First-principles data

r2SCAN+rVV10 predicts that the reaction Si-O + H2S → Si-SH + H-O of one molecule with one Si-O bond in porous carbon-doped oxide (SiCOH) with a methyl-to-silicon ratio of 2:3 (Si27C18O45H54 supercell) (for a single site chosen for its low-energy product, bond length 1.63 Å, the Si under attack bound to 3 O and 1 C and the departing O to 2 Si at 151° to that bond) (remark: the glass is a bond-switching model; rough, as the saddle's unstable mode wasn't resolved) has a zero-point vibrational energy (ZPVE) correction to the saddle-point energy relative to the free molecule and the gas-free glass of 0.08 eV.
r2SCAN+rVV10 predicts that the reaction As-As + H2 → As-H + H-As of one molecule with one As-As bond in amorphous As2Se3 (at one 2.51 Å bond picked for a low transition state and as typical, with the attacked As bonded to 1 Se and 2 As, and the leaving As to 2 Se and 1 As at angles of 89° and 107° to the bond) (remark: a learned potential made the glass; other bonds change too) has a zero-point vibrational energy (ZPVE) correction to the saddle-point energy relative to the free molecule and the gas-free glass of 0.05 eV.
r2SCAN+rVV10 gives the reaction Na-O + H2 → Na-H + H-O of one molecule with one Na-O bond in amorphous Na2Si2O5 (at one 2.34 Å bond picked for a low transition state and for a low product, with the attacked Na bonded to 4 O, and the leaving O to 1 Si and 3 Na at angles of 101°, 104° and 135° to the bond) (remark: a learned potential made the glass; other bonds change too; the attacked bond doesn't fully break) a zero-point vibrational energy (ZPVE) correction to the saddle-point energy relative to the free molecule and the gas-free glass of 0.15 eV and a zero-point energy correction to the reaction energy (relative to the free gas and the empty glass) of 0.18 eV.
r2SCAN+rVV10 predicts that the reaction O-H* + MgCp2 → O-Mg(C5H5)* + CpH (first ligand exchange) on hydroxylated monoclinic ZrO2(-111), with 4.5 bridging OH per nm² (1.33 nm² cell) has a ZPE correction to the TS energy (relative to separated reactants) of -0.14 eV and a ZPE correction to the reaction energy from separated reactants to separated products of -0.03 eV.
r2SCAN+rVV10 predicts that the reaction Si-H + HBr → Si-Br + H2 of one molecule with one Si-H bond in Si46N32C26H28 model of a-SiCN:H at 21 at% H (at one 1.49 Å bond picked for a low transition state, with the attacked Si bonded to H at 1.49, N at 1.81, C at 1.94 and C at 2.13 Å, and the leaving H to 1 Si) (remark: the glass is a bond-switching model; this glass's gap and easiest reactions may be those of defects; the highest of 2 saddles) has a zero-point vibrational energy (ZPVE) correction to the saddle-point energy relative to the free molecule and the gas-free glass of 0.02 eV.
r2SCAN+rVV10 predicts that the reaction La-O + NH3 → La-NH2 + H-O of one molecule with one La-O bond in vitreous La2O3 (reaction at one typical 2.34 Å bond, where the attacked La has 7 O ligands and the departing O binds 4 La at 96°, 102° and 102° to that bond) (remark: a learned potential made the glass; other bonds change too; the attacked bond doesn't fully break; a higher saddle may lie on the way) has a zero-point vibrational energy (ZPVE) correction to the saddle-point energy relative to the free molecule and the gas-free glass of -0.01 eV.
r2SCAN+rVV10 predicts that the reaction O-H* + BCl3 → O-BCl2* + HCl (first ligand exchange) on hydroxylated monoclinic HfO2(-111), with 2.3 terminal OH and 2.3 bridging OH per nm² (1.31 nm² cell) (remark: the saddle may be that of another motion) has a ZPE correction to the TS energy (relative to separated reactants) of -0.05 eV.
r2SCAN+rVV10 gives the reaction Sr-O + NH3 → Sr-NH2 + H-O of one molecule with one Sr-O bond in vitreous SrTiO3 (for one 2.54 Å bond chosen for a low-energy transition state, attacked Sr bonded to 6 O, leaving O bonded to 1 Ti and 3 Sr at 98°, 109° and 133° to that bond) (remark: a learned potential made the glass; other bonds change too; the attacked bond doesn't fully break) a zero-point vibrational energy (ZPVE) correction to the saddle-point energy relative to the free molecule and the gas-free glass of 0.00 eV and a zero-point energy correction to the reaction energy (relative to the free gas and the empty glass) of 0.10 eV.
r2SCAN+rVV10 predicts that the reaction Si-O + HCl → Si-Cl + H-O of one molecule with one Si-O bond in vitreous HfSiO4 (attack at Si with 4 O nearest neighbors, breaking a typical 1.65 Å bond to O, which has 1 Si and 2 Hf neighbors and bond angles of 125° and 137° with that bond) (remark: a learned potential made the glass; the highest of 2 saddles; rough, as the saddle's unstable mode wasn't resolved; leaves out any barrier to the bond's final parting) has a zero-point vibrational energy (ZPVE) correction to the saddle-point energy relative to the free molecule and the gas-free glass of 0.13 eV.
r2SCAN+rVV10 gives the reaction CoCp(CO)2 → Co(C5H5)(CO)* + CO* (dissociative adsorption) on clean TiN(100) (surface cell area 1.16 nm²) a ZPE correction to the transition state energy, referenced to the separated reactants of -0.05 eV and a ΔZPE of reaction (separated reactants → product) of -0.03 eV.
r2SCAN+rVV10 gives the reaction Si-Si + NH3 → Si-NH2 + H-Si of one molecule with one Si-Si bond in Si-rich a-SiN:H with 13 at.% H (Si52N56H16 model) (breaking one 2.6 Å bond picked to give a low-energy transition state, where the target Si bonds to 2 N and 2 Si and the outgoing Si to 1 N and 3 Si, making angles of 109°, 112° and 126° with the bond being broken) (remark: the glass is a bond-switching model; a higher saddle may lie on the way) a zero-point vibrational energy (ZPVE) correction to the saddle-point energy relative to the free molecule and the gas-free glass of -0.04 eV.
r2SCAN+rVV10 gives the reaction Hf-O + NH3 → Hf-NH2 + H-O of one molecule with one Hf-O bond in vitreous Hf2Si2O5N2 (scissile bond of 1.96 Å chosen to give a low-energy product, attacked Hf center 6-fold coordinated by O, departing O 2-fold by Hf with a bond angle of 147°) (remark: a learned potential made the glass; other bonds change too; the attacked bond doesn't fully break) a zero-point vibrational energy (ZPVE) correction to the saddle-point energy relative to the free molecule and the gas-free glass of -0.01 eV and a zero-point energy correction to the reaction energy (relative to the free gas and the empty glass) of 0.07 eV.